Computed values

We ran rVV10 on YBr2Cl (space group P1) and found that its lowest zone-center optical phonon frequency (negative if imaginary) is 44.19 cm⁻¹.